Formula	Symmetry	Theory	Remark	Mixing enthalpy with respect to P63/mmc TiAg3 and P63/mmc TiAl3 [meV/atom]
Ag3Al3Ti2	Pm, No. 6	PBEsol+SOC	doubtful: it includes the strain energy of another functional's geometry	-89.16